Formula  Symmetry  Case  Theory  Result  lab value
MoCrSi2  P21  +0.8% biaxial strain in the (100) plane  DFT-r2SCAN  unit-cell parameter a 4.695 Å; b 4.772 Å; unit-cell parameter c 4.759 Å; theoretical density 6.358 g cm⁻³; average nearest-neighbor distance 2.371 Å; distance from chromium to the closest atom in its first coordination shell 2.326 Å  -
TaWN2  P3m1  -1% uniaxial strain along [0001]  DFT-r2SCAN  unit-cell parameter a 3.069 Å; unit-cell parameter c 6.111 Å; theoretical density 13.09 g cm⁻³; average nearest-neighbor distance 1.961 Å; distance from tantalum to the closest atom in its first coordination shell 1.969 Å; maximum first-shell Ta–neighbour separation r_max 2.066 Å  -
zinc-blende AlAs  F-43m  at 4 GPa  DFT-PBE  unit-cell parameter a 5.636 Å; theoretical density 3.781 g cm⁻³; average nearest-neighbor distance 2.440 Å  AlAs (cubic, F-43m) at ambient pressure: a = 5.66 Å (single crystal, 300 K); AlAs (zincblende, F-43m) at ambient pressure: density 3.717 g/cm³ (300 K)
rhombohedral BaFe12B6  R-3m  -  DFT-PBE  unit-cell parameter a 9.720 Å; unit-cell parameter c 7.526 Å  -